SnRh [P213], r²SCAN geometry by HSE06 + Boltzmann transport with a constant mean free path (remark: the same calculation in r2SCAN missed its lab check; the mean Hall coefficient's sign depends on the scattering that is assumed) → normal Hall coefficient at 295 K (low field, negative for n-type conduction) 28.3 ×10⁻¹⁰ m³/C
La2H5 [I41/amd], r²SCAN geometry by HSE06 + Boltzmann transport with a constant mean free path (remark: the same calculation in r2SCAN missed its lab check; the mean Hall coefficient's sign depends on the scattering that is assumed) → 295 K ordinary Hall coeff. (low field, B along a, − for electrons, + for holes) -8.48 ×10⁻¹⁰ m³/C, ordinary weak-field Hall coefficient at 295 K with the field along the c axis (negative for electron-like carriers) 26.1 ×10⁻¹⁰ m³/C, orientation-averaged normal Hall coefficient at 295 K (low field, negative for n-type conduction) 3.06 ×10⁻¹⁰ m³/C